Simulation summary

| crystal | space group | theory | remark | energy of mixing from NaBr and RbBr in the Fm-3m structure [meV/atom] |
|---|---|---|---|---|
| cubic Rb$_{3}$NaBr$_{4}$ (rubidium sodium bromide) | Pm-3m | PBE+D4 | doubtful: the cell and its end members may not have kept one structure | 54.46 |
| cubic RbNa$_{3}$Br$_{4}$ (rubidium sodium bromide) | Pm-3m | WC | doubtful: it includes the strain energy of another functional's geometry | 66.30 |